Calculated properties

wurtzite AlN co-doped with B (4.17% of cation sites) and Y (4.17% of cation sites) (0 GPa, Al₄₄B₂Y₂N₄₈ quasirandom supercell, single configuration) was studied in r2SCAN+rVV10, where its mean Bader charge of Al equals 2.50 e, its mean Bader charge of B equals 2.18 e, its mean Bader charge of Y equals 1.96 e and its mean Bader charge of N equals -2.46 e.